DFT results

ordered BaTe0.25S0.75 [Pm-3m] was studied in B1WC, where its computed band gap equals 2.83 eV.